r2SCAN predicts that Ti4AgC3 in P63/mmc has a DOS within ~0.4 eV of EF of 0.431 states/eV per atom.
PBEsol predicts that a neutral In interstitial in Sr6AgIn in C2/m (32-atom cell) has a DOS within ~0.4 eV of EF of 0.944 states/eV per atom.
HISS+SOC predicts that Ge2SbTe2Se in Pm has a DOS within ~0.4 eV of EF of 0.184 states/eV per atom.
r2SCAN gives SrCaIr3Rh in R3m a DOS within ~0.4 eV of EF of 0.903 states/eV per atom and an enthalpy of mixing ΔH_mix from the R-3m end members Sr2Ir3Rh and Ca2Ir3Rh of 11.70 meV per atom.